{"formula": "CuZn2NiS4", "sg": "I-42m", "xc": "r²SCAN", "bulk modulus B [GPa]": 83}
{"formula": "Ni3Sn8", "sg": "P4/mmm", "xc": "r²SCAN", "bulk modulus B [GPa]": 80}
{"formula": "Mg2SnI6", "sg": "R3m", "xc": "r²SCAN+rVV10", "bulk modulus B [GPa]": 17}
{"formula": "CaMg3In2", "sg": "C2/m", "xc": "r²SCAN+rVV10", "bulk modulus B [GPa]": 40}
{"formula": "Cu2Zn2Ge3I12", "sg": "P-1", "xc": "r²SCAN+rVV10", "bulk modulus B [GPa]": 17}
{"formula": "Y3NbN4", "sg": "Cmmm", "xc": "r²SCAN", "bulk modulus B [GPa]": 203}
{"formula": "Ti20Ga7Sn8", "sg": "C2/m", "xc": "r²SCAN", "bulk modulus B [GPa]": 116}
{"formula": "Sr2MgF6", "sg": "I4/mmm", "xc": "r²SCAN+rVV10", "bulk modulus B [GPa]": 76}
{"formula": "KNaCa3Co8Ge8", "sg": "I4mm", "xc": "r²SCAN+rVV10", "bulk modulus B [GPa]": 47}
{"formula": "Tc3C2", "sg": "P-6m2", "xc": "r²SCAN", "bulk modulus B [GPa]": 372}
{"formula": "V4Ru2Pt3", "sg": "I4/mmm", "xc": "r²SCAN", "bulk modulus B [GPa]": 241}
{"formula": "Nb3Ni4P4S4", "sg": "R3m", "xc": "r²SCAN", "bulk modulus B [GPa]": 51}
{"formula": "B2TeO6", "sg": "P21/c", "xc": "r²SCAN+D4", "bulk modulus B [GPa]": 60}
{"formula": "CaB6O10", "sg": "P213", "xc": "r²SCAN", "bulk modulus B [GPa]": 89}
{"formula": "La3PrSi4O5N6", "sg": "P213", "xc": "r²SCAN", "bulk modulus B [GPa]": 129}
{"formula": "Ba2Y8Fe13", "sg": "P-3m1", "xc": "r²SCAN", "bulk modulus B [GPa]": 31}
{"formula": "Sc6V13C18", "sg": "R-3", "xc": "r²SCAN", "bulk modulus B [GPa]": 243}
{"formula": "Hf2TaV3O14", "sg": "R-3", "xc": "r²SCAN+U", "bulk modulus B [GPa]": 65}
{"formula": "Rb2SrB3CN2", "sg": "C2", "xc": "GGA-PBEsol", "bulk modulus B [GPa]": 39}
{"formula": "Pt2PbSb", "sg": "Pmmn", "xc": "r²SCAN", "bulk modulus B [GPa]": 119}
{"formula": "ScAu3Zn2", "sg": "P-3m1", "xc": "r²SCAN", "bulk modulus B [GPa]": 120}
{"formula": "YFeSi", "sg": "Pnma", "xc": "r²SCAN", "bulk modulus B [GPa]": 93}
{"formula": "PbZrO3", "sg": "R3c", "xc": "r²SCAN", "bulk modulus B [GPa]": 82, "experiment": "PbZrO3 (orthorhombic (I), Pbam): bulk modulus 154 GPa (Birch-Murnaghan fit with K' fixed at 4, high-pressure X-ray diffraction)"}
{"formula": "Ba4Sm2Cu5TaO14", "sg": "P4/mbm", "xc": "r²SCAN", "bulk modulus B [GPa]": 117}